{"formula": "ordered Al₀.₅Ga₀.₅Te", "sg": "Cm", "xc": "HSE06+D3", "volume [Å³/atom]": 31}